Crystal & Case & Functional & Remark & Result \\
\hline
InGaZnO4 (amorphous) & O atom (bonded to 1 Ga and 2 Zn; 2.55 Å from the defect) at interstitial H (charge -1; as H on metal; nearest metals Zn at 1.7 Å, Zn at 1.7 Å, Zn at 2.6 Å, Zn at 2.8 Å and Zn at 3.3 Å) & HSE06 on r²SCAN geometries & such values missed their lab check; a learned potential made the glass; usually not the lowest form at this charge; includes a lasting rearrangement of the glass & ¹⁷O quadrupolar coupling constant C_Q 5.99 MHz \\
anatase TiO2 co-doped with 1 La on Ti and 1 F on O sites per 8 formula units & most stable of the configurations tested, unstressed, P1 space group, axes in the ideal anatase setting with a ≤ b & DFT (PBEsol) & not checked against measurements; functionals give different space groups & length of lattice vector a 3.775 Å; b-axis length 3.790 Å; cell length c 10.310 Å; formula unit volume Vfu 36.86 Å3; largest deviation of α, β or γ from 90° 1.2 deg \\
TiI* → Ti* + I* on the N,Ti-terminated (100) face of TiN & - & harmonic transition-state theory on optB88-vdW//rev-vdW-DF2 & the same calculation in rev-vdW-DF2 missed its lab check on barriers & log10 kf(200 °C) in s⁻¹ 2.8; log10 kf(300 °C) in s⁻¹ 4.4; log10 kf(400 °C) in s⁻¹ 5.5; common logarithm of the rate constant of the back reaction in s⁻¹ per site, at 300 °C and unit coverages 12.7 \\
bare C54-TiSi2(001) & C atom (bonded to H, N and C, and to Si of the surface) of intact adsorbed pyrrole, coverage 0.64 per nm² & r²SCAN on r²SCAN+rVV10 geometries & the thin slab distorts; the surface is metastable, as it has a lower form & Bader atomic charge q(C) in the electronic ground state -0.28 e; Bader charge of C with the core hole (hole charge included) -0.93 e; gain in QTAIM electron population of the adsorbate due to the core hole (exaggerates the charge transfer) 0.53 \\
H/Si(110) & reaction BCl3(g) + H* → BCl2* + HCl(g) (exchange with a surface group; the two bonds swap partners) at a surface Si atom, periodic surface cell, 1.25 nm² & transition-state theory on rev-vdW-DF2//r²SCAN+rVV10 & not checked against measurements & log10 r (r in s⁻¹ per free site), from the gas phase at 1 Torr and 400 °C -9.7; log10 r (r in s⁻¹ per free site), from the gas phase at 1 Torr and 600 °C -6.9; log10 r (r in s⁻¹ per free site), from the gas phase at 1 Torr and 800 °C -5.1; log10 r (r in s⁻¹ per free site), from the gas phase at 1 Torr and 1000 °C -3.8; log10 of the rate constant in s⁻¹ from the adsorbed state at 400 °C -1.0; log10 of the rate constant in s⁻¹ from the adsorbed state at 600 °C 2.1 \\
Mo(110)-(2×1)-O (θ = 1/2, 3-fold hollow sites) & C atom (bonded to 3 H and C) of intact adsorbed HexSH, surface coverage 0.89 nm⁻² & r²SCAN on r²SCAN+rVV10 geometries & at best metastable, as a reacted form is lower; the hole is probably overscreened in this small cell & Bader charge of C with the core hole (hole charge included) -1.12 e; gain in QTAIM electron population of the adsorbate due to the core hole (exaggerates the charge transfer) 0.27 \\
a single Mo adatom on Cu(100) with Pb in a quarter of its top layer & - & r²SCAN+rVV10 & the adatom is metastable, as it's lower once it enters or rearranges the surface; functionals disagree on its spin; the added element's arrangement is assumed & ΔE for adatom–surface atom exchange -1.212 eV \\
wurtzite GaN & chlorine incorporated on the nitrogen sublattice (Cl_N), ground-state structure at each charge state q & hybrid DFT (HSE06) & not checked against measurements & lowest principal value of the defect elastic dipole, q = +2, Fermi energy at the valence-band maximum (expansion positive) 14.7 eV; intermediate principal value of the elastic dipole tensor (positive = expansive) for charge state +2, Fermi level at the VBM 20.0 eV; largest eigenvalue of the defect force-dipole tensor at charge +2, with the Fermi level at the valence band edge (positive when the defect expands the lattice) 20.0 eV \\
interstitial carbon at the (210)[001] Σ5 symmetric tilt grain boundary of fluorite NiSi2 & solute concentration at the boundary of 1 atom/1.30 nm² & DFT (r2SCAN) & not checked against measurements; the cut leaves faces that lie above the crystal's plain ones & Rice-Wang ΔW_sep per solute, most favorable free-surface site on either side of the fracture (< 0 embrittling) 0.38 eV; areal change in separation energy caused by the solute, for the most favorable site on either fracture surface 0.05 J/m²; energy to transfer the solute from an interstitial site in bulk NiSi2 to its most stable site on either fracture surface -2.51 eV \\
gaseous ClF2 & name: chlorine difluoride & r²SCAN-D4//ωB97X-D3(BJ) & not checked against measurements & IP_vert 12.22 eV; IE_ad 11.08 eV; EA_vert 3.16 eV; adiabatic EA 4.42 eV; negative-ion vertical detachment energy 4.70 eV \\
polar orthorhombic Hf0.5Zr0.5O2 (space group Pca2₁) & (111) film with εxx = εyy = -2% in the film plane, one Hf16Zr16O64 SQS supercell, homogeneous reversal via space group Pbcm, O atoms traversing the cation planes & r²SCAN+rVV10 & this method missed its lab check; real films switch at far lower fields & intrinsic coercive field from max. dE/dP along the path, forward switching 14.6 MV/cm; intrinsic coercive field for backward switching, from the steepest slope of the energy path 14.6 MV/cm \\
unsupported (011) nanosheet comprising 8 cationic layers of orthorhombic Pca21-HfO2 & polar axis along c, 3 O replaced by NH on each surface per 37 Å² cell & r²SCAN+rVV10 & not checked against measurements; includes the effect of the field from its faces' net charge; rough, as the bare film leaves this phase & substitution energy relative to the clean slab, per O replaced by NH, with NH3 as reactant and H2O as by-product (negative if exothermic) 1.240 eV \\